DFT results

| compound | symmetry | theory | remark | average electronic part of the relative permittivity | orientationally averaged refractive index in the long-wavelength limit |
|---|---|---|---|---|---|
| LiScPb2O6 | R3 | PBEsol | doubtful | 6.295 | 2.509 |
| C8H7BrSe2 | P-1 | r2SCAN+D3(BJ)-ATM | doubtful | 3.928 | 1.982 |